r2SCAN meta-GGA gives BaSr2Au4 (Immm) a principal component of the electric field gradient at the barium site of 2.78 ×10²¹ V/m², a Ba-site field-gradient asymmetry parameter of 0.01, an unsigned quadrupole coupling constant (QCC) of Ba of 15.9 MHz, a highest pure quadrupole resonance frequency of barium of 7.94 MHz, a principal component of the electric field gradient at the strontium site of -1.16 ×10²¹ V/m² and a Sr-site field-gradient asymmetry parameter of 0.65.

r²SCAN + spin-orbit coupling gives KH$_2$S$_4$ (P1) a SOC-induced valence-band spin splitting of 0.00 meV and a spin-splitting energy ΔE (CB) of 3 meV.

r²SCAN+rVV10 gives Sb$_6$O$_5$F$_8$ (P1) a minimum Sb–F interatomic distance of 1.93 Å and a minimum Sb–O interatomic distance of 1.94 Å.

r2SCAN meta-GGA gives SrY$_4$Ag$_5$ (P4/mmm) a heat of formation of -0.30 eV/atom.